HISS run on baddeleyite-type hafnium oxide, nitrogen interstitial (N_{i}), spin magnetic moments of 0 and 1 μB in charge states +3 and +2, respectively (remark: this method missed its lab check) finished: transition level above valence band (+3/+2) = 1.29 eV, transition level below conduction band (+3/+2) = 5.29 eV